alpha-Al₂O₃ in R3̄c, No. 167, beryllium dopant on an aluminum site, defect charge -1, C3 point symmetry; HSE06 at r2SCAN's lattice; average Be–O bond length over 3 bonds to the defect Be: 1.623 Å